crystal, symmetry, system, functional, remark, result
AgCuAl2, P-6m2, -, PET-MAD-S 1.6 (machine-learned potential), -, average volume per atom 15 Å3/atom
monoclinic CrMoN₂, Cm, +2.4% biaxial strain in the (100) plane, DFT-LDA, "doubtful: the cells may differ in a second way, such as a distortion that only some of them made, so their differences needn't come from the stated change", D(E) averaged from about 0.4 eV below to about 0.4 eV above EF 0.559 states/eV per atom
orthorhombic Ba₂SrTi₃O₉, Amm2, -, MACE-MPA-0 (machine-learned potential), -, formation energy from the elements -3.2 eV/atom
rhombohedral InGa₂AlSb₄, R3m, +1% biaxial strain in the (11-20) plane, GGA-PBE, -, average volume per atom 32 Å3/atom